Computed values

Within r2SCAN+rVV10, RbAuBrCl2 (space group C2/m, No. 12) is found to have a n(Cl 3p) per atom summed over filled states of 5.5 and a Cl 3p-band center vs. VBM (occupied states) of -2.75 eV. Within r2SCAN+U shifted to the HSE06 gap, AgZnNi2F8 (space group C2/m, No. 12) is found to have a n (λ = 589 nm, E at 41° to a) of 1.60, a principal index of refraction at λ = 589 nm with vibration direction 44° from c of 1.84 and a refractive index nb at 589 nm of 1.92. Within r2SCAN, Sr3Ir2Ge2 (space group Pbcm, No. 57) is found to have a mean Bader charge on strontium atoms of 1.31 e, a mean Bader charge on iridium atoms of -1.36 e and a mean Bader charge on germanium atoms of -0.60 e. TlCoAsCl6 (space group P312, No. 149) was studied in r2SCAN+U+rVV10, where its magnitude of ms(Co) with SOC equals 2.67 μ_B and its total spin magnetization with SOC equals 3.00 μB per formula unit. Hf8Zr3 (space group R-3m, No. 166) was studied in r2SCAN, where its C_abs/V of a small sphere in water (400–700 nm) equals 18 μm²/μm³ and its C_abs/V of a small sphere in water (700–1350 nm) equals 5.2 μm²/μm³. Within r2SCAN, hexagonal GdH3 (space group P-3c1, No. 165) is found to have a ratio of bulk modulus to shear modulus of 1.42, a longitudinal wave velocity of 4.78 km s⁻¹, a vt of 2.88 km s⁻¹, an average sound velocity of 3.18 km s⁻¹, a Debye temperature (ΘD) of 440 K and a κ_min of 1.3 W/mK. Within r2SCAN, Ni2ZrSi (space group P63/mmc) is found to have a net magnetic moment μ of 0.06 Bohr magnetons per atom. LaYRu (space group I4mm, No. 107) was studied in r2SCAN+rVV10, where its asymmetry parameter η of the Ru EFG tensor equals 0.00, its unsigned quadrupole coupling constant (QCC) of Ru equals 61.9 MHz and its frequency of the uppermost Ru NQR line equals 18.6 MHz. Within r2SCAN+rVV10 shifted to the HSE06 gap, C6H3Br3O2 (space group P212121) is found to have a refractive index along the a axis at 589 nm of 1.74, a refractive index nb at 589 nm of 1.95 and a refractive index along the c axis at 589 nm of 2.09. Ni3Pd2In8 (space group Cmmm, No. 65) was studied in r2SCAN, where its ħω_p equals 6.00 eV, its root-mean-square Fermi velocity equals 8.19 ×10⁵ m/s, its figure of merit ρ0λ equals 11.7 ×10⁻¹⁶ Ω m², its min. plasma freq. equals 5.73 eV, its maximum Drude plasma frequency equals 6.41 eV and its ρλ along the most favorable axis equals 10.2 ×10⁻¹⁶ Ω m². Within HSE06, Sr2Mg12Sn7 (space group P-3, No. 147) is found to have a calculated energy gap of 0.00 eV. LaZrAu2Ga2 (space group P-6m2, No. 187) was studied in r2SCAN, where its imaginary part of the interband dielectric function at 0.5 eV equals 28, its imaginary part of the interband dielectric function at 0.75 eV equals 13, its imaginary part of the interband dielectric function at 1 eV equals 26, its imaginary part of the interband dielectric function at 1.25 eV equals 26, its imaginary part of the interband dielectric function at 1.5 eV equals 22 and its imaginary part of the interband dielectric function at 2 eV equals 17.